Calculated properties

Hf3Zr3MnBi2 [No. 189] by r2SCAN => Hf 5d PDOS at EF (states/eV/Hf atom) 0.52, Zr 4d PDOS at EF (states/eV/Zr atom) 0.60, Mn 3d PDOS at EF (states/eV/Mn atom) 0.40, Bi 6s PDOS at EF (states/eV/Bi atom) 0.003, Bi 6p PDOS at EF (states/eV/Bi atom) 0.048
La4RuSn8 [No. 25] by r2SCAN => La 5d PDOS at EF (states/eV/La atom) 0.64, La 4f PDOS at EF (states/eV/La atom) 0.089, Ru 4d PDOS at EF (states/eV/Ru atom) 1.47, Sn 5s PDOS at EF (states/eV/Sn atom) 0.038, Sn 5p PDOS at EF (states/eV/Sn atom) 0.43